First-principles data

HSE06 on r2SCAN geometries run on ZnSe (F-43m), slip by 1/2[1-10] on (111), in the shuffle set, with 10×10²⁰ free holes per cm³ (remark: not checked against measurements) finished: γ_usf, relaxed parallel as well as perpendicular to the slip plane = 716 mJ/m²
PW6B95-D3(BJ)//ωB97X-D3(BJ) run on reactant complex of the gas-phase protolysis CuCl + (CH3)3CNH2 → Cu((CH3)3CNH) + HCl, singlet (remark: not checked against measurements) finished: enthalpy change from the free reactants at 298 K = -176.1 kJ mol⁻¹
HSE06 hybrid DFT run on Si vacancy near the interface of SiO2 on the polar faces of 4H-SiC (model 4), 3.8 Å into the 4H-SiC from interface 2, the C face, (000-1), of 4H-SiC against SiO2, at a site bonded to 4 C (remark: one site in one model; the defect moves or rebonds away from this site; this method missed its lab check) finished: isotropic C-13 HFC of the atom with the most spin, q = +1 = 159.2 MHz
HSE06 hybrid DFT run on Si, As interstitial, charge 0, spin 1/2, about Cs symmetry, nucleus: As with 3 Si at 2.27 to 2.71 Å, part of the defect and with the most spin finished: eQV_zz/h at the ⁷⁵As nucleus = 120 MHz, EFG asymmetry parameter η = 0.89, spin-up minus spin-down electron count in the atom's Voronoi cell = 0.430 electrons, integrated s spin density inside the atomic PAW sphere = 0.005 electrons, Np↑ − Np↓ in the atom's PAW sphere = 0.224 electrons, Nd↑ − Nd↓ in the atom's PAW sphere = 0.002 electrons
optB86b-vdW on r2SCAN geometries run on CTa2 (No. 164), Co in solid solution, rich limits set by the pure elements or spontaneous vacancies, ignoring other compounds (remark: not checked against measurements) finished: equilibrium interstitial diffusion activation energy Q in the Ta-rich limit, measured from its lowest-energy site = 3.67 eV, equilibrium interstitial diffusion activation energy Q in the C-rich limit, measured from its lowest-energy site = 4.66 eV
RPBE run on Pd_2 cluster on the clean W-terminated WC(0001) surface, lowest form found, unreacted with the surface (remark: the same calculation in r2SCAN+rVV10 missed its lab check; this method wrongly makes the bulk metal magnetic) finished: E/atom above the bulk metal = -0.70 eV
HSE06 on r2SCAN geometries run on a-Ga-Zn-O (cation ratio Ga:Zn = 1:2), Zn atom (bonded to 4 O at 1.94 to 2.02 Å) (the 2nd highest in coupling of 3 such), defect-free, quenched sample 2 (remark: such values missed their lab check; a learned potential made the glass) finished: C_Q (e²qQ/h) of ⁶⁷Zn = -6.1 MHz
PBEsol on r2SCAN geometries run on HfSi2 (No. 63), [100](001) slip, between atomic planes 1.82 Å apart, axes c < a < b (remark: not checked against measurements) finished: unstable stacking-fault energy, relaxed only along the normal = 1946 mJ/m²
CCSD(T)//ωB97X-D3(BJ) run on dissociative attachment process e + MoF5Cl → Cl + MoF5⁻ in the gas phase (remark: not checked against measurements; a large triples correction) finished: 0 K thermochemical limit for the reaction = -1.34 eV
ωB97M-V//ωB97X-D3(BJ) run on the gas-phase dissociation 4-FC6H4NH2⁺ → C6H5FN (SMILES [NH]c1ccc(F)cc1) + H⁺, parent molecule: 4-fluoroaniline (remark: not checked against measurements) finished: dissociation energy at 0 K = 9.71 eV
PBE0-D3(BJ)//ωB97X-D3(BJ) run on electron-induced heterolytic cleavage H2NO → NH2⁺ + O⁻ in the gas phase (remark: not checked against measurements) finished: 0 K thermochemical limit for the reaction = 13.69 eV
rev-vdW-DF2 + harmonic transition-state theory run on inward diffusion of B at the Ru/Si-terminated CsCl-type RuSi(110) surface, 1.4 B atoms/nm², from its most stable site on the surface to that up to 2.15 Å deep (remark: not checked against measurements) finished: base-10 logarithm of the rate constant in s⁻¹ at 200 °C = 11.2, base-10 logarithm of the rate constant in s⁻¹ at 300 °C = 11.5, base-10 logarithm of the rate constant in s⁻¹ at 400 °C = 11.8
r2SCAN-D4/SMD//B3LYP-D4 run on the aqueous reaction H2O + SiH(SiH3)3 → Si(OH)(SiH3)3 + H2, undissociated molecules at 1 mol/L in pure water, no explicit solvent (remark: checked against only a few measurements) finished: change in Gibbs energy on reaction at 25 °C = -38.5 kJ mol⁻¹
r2SCAN+rVV10 run on Al2Cl6 adsorbate on the clean (111) surface of copper, coverage 1.14 per nm², intact (remark: partly dissociated, with a bond stretched by over 18%; at best metastable, as a reacted form is lower in r2SCAN+rVV10) finished: q_ads (Bader, net) = -0.27 e, ΔΦ_ads = 0.55 eV
PBEsol ΔSCF on r2SCAN+rVV10 geometries run on α-Al2O3 (0001) (hydroxylated, bridging OH: 15.3 nm⁻²), surface O atom (bonded to H and 2 Al, and to Sn of the adsorbate; donating 2 H bonds to O; 0.1 Å above the adsorbate-free surface's top heavy atom) beside reacted SnF4 (split into F3HOSn (with OH from the slab, on O) and F (on Al)), coverage 0.73 per nm² (remark: its lab check passed, but had no case like this; other products may be lower) finished: EB(O 1s) (adsorbate-free surface E_vac = 0, calibrated to one experimental line) = 536.89 eV, O 1s chemical shift referenced to the substrate's own O 1s line = 2.55 eV
r2SCAN+rVV10//rev-vdW-DF2 run on reaction Al(N(CH3)2)(Cp)* → Al(Cp)* + N(CH3)2* on Al-terminated γ-TiAl(110) (remark: the same calculation in rev-vdW-DF2 missed its lab check; the slab's lower magnetic state isn't used) finished: forward barrier Ea,fwd, referenced to the adsorbed reactant = 1.03 eV
LAK on r2SCAN geometries run on am-Ga2O3, O atom (bonded to 3 Ga at 1.81 to 2.05 Å), defect-free, quenched sample 3 (remark: such values missed their lab check; a learned potential made the glass) finished: ¹⁷O quadrupole coupling constant (C_Q) = 4.55 MHz
DFT-LDA run on rutile TiO2 with 2 Sc for Ti and 1 O vacancy in 8 formula units, lowest arrangement found, (110) film clamped to the lattice of SnO2, space group Cm, the ideal rutile cell's axes a ≤ b (remark: the same calculation in r2SCAN+rVV10 missed its lab check; for one orientation of the dopants; r2SCAN+rVV10 missed a lab check of how strain shifts anatase's soft mode; undoped rutile TiO2 comes out much too soft) finished: ω_soft (E ∥ a) = 124 cm^-1, soft-mode frequency (E ∥ b) = 148 cm^-1, ω_soft (E ∥ c) = 91 cm^-1, proportion of the ionic dielectric response along a arising from the soft phonon = 0.16, Δε_soft/ε_ion along b = 0.21, c-axis soft-mode contribution normalized to the c-axis ionic dielectric constant = 0.23
r2SCAN meta-GGA run on Rh self-diffusion along the coincidence interface of Rh(111) with O-terminated α-quartz SiO2(0001), matched at 13:4 surface cells, rotated by 13.9°, SiO2 strained by -1.5% and -1.5% (remark: this method missed its lab check; an idealized interface; metastable, as the host can rebuild around the defect) finished: self-interstitial migration barrier along [-101] (Rh) = 2.04 eV, self-interstitial migration barrier along [1-21] (Rh) = 2.04 eV
transition-state theory on rev-vdW-DF2//r2SCAN+rVV10 run on wurtzite-type CoO(0001) surface with a bridging OH coverage of 5.7 nm⁻² (model of the native oxide of Co), H2O adsorbed on a full inhibitor layer of aniline (bound by aniline + OH* → C6H6N* + H2O; 3.6 per nm²), 1.40 nm² cell (remark: r2SCAN+rVV10 missed its lab check on layers' densities and losses; includes a rearrangement of the surface; this method nearly closes the oxide's gap) finished: activation energy of non-dissociative desorption at 250 °C (Arrhenius) = 0.70 eV, base-10 logarithm of the rate constant for desorption of the intact molecule in s⁻¹ at 150 °C = 8.7, base-10 logarithm of the rate constant for desorption of the intact molecule in s⁻¹ at 250 °C = 10.3, base-10 logarithm of the rate constant for desorption of the intact molecule in s⁻¹ at 350 °C = 11.4, base-10 logarithm of the rate constant for desorption of the intact molecule in s⁻¹ at 450 °C = 12.2
HSE06 on r2SCAN geometries run on a-InGaZnO4 cooled at a rate of 270 × 10¹² K/s, O atom (bonded to 3 In; 3.49 Å from the defect) at interstitial H (charge -1; as H on metal; nearest metals Ga at 1.7 Å, Zn at 1.8 Å, Zn at 2.6 Å, In at 3.0 Å and Ga at 3.1 Å) (remark: such values missed their lab check; a learned potential made the glass; usually not the lowest form at this charge) finished: ¹⁷O quadrupole coupling constant (C_Q) = 4.52 MHz
r2SCAN meta-GGA run on cassiterite (O2Sn), substitutional P on the Sn site finished: phosphorus Bader net charge at a total defect charge of +1 = 3.58 e
HSE06 on r2SCAN+rVV10 geometries run on van der Waals heterostructure of monolayer HfS2 on polar monolayer Ga2S3 (α-In2Se3 structure), 1×1 on 1×1 cells, the polar layer strained to fit, the polar layer's dipole towards HfS2, which lies on its fourfold side (remark: not checked against measurements) finished: VBO (HfS2 − polar layer) = -1.092 eV, valence band edge Ev of HfS2 referenced to the vacuum level beneath the polar layer = -8.657 eV, conduction-band offset (CBO) of HfS2 with respect to the polar layer = -1.800 eV, conduction band edge Ec of HfS2 with respect to the vacuum level beneath the polar layer = -6.574 eV
r2SCAN-D4/SMD//B3LYP-D4 run on Si–Si bond oxidation in Si(OH)3-SiH3 (Si cluster model) by aqueous HO2⁻, 6 further explicit waters, etchant at 1 mol/L, multistep oxidation (remark: this method missed its lab check) finished: overall free-energy barrier ΔG‡ (25 °C, largest climb from the reactants or any earlier minimum) = 33.6 kJ mol⁻¹, common logarithm of the transition-state theory (TST) rate per bond per second in 1 molar etchant at 25 °C = 6.9